## CeSnS4 in P4/mmm
SevenNet-0 (machine-learned potential) results
remark: doubtful: the cell and its end members may not have kept one structure
CeS2–SnS2 mixing energy (Fm-3m endmembers as reference): 41.35 meV per atom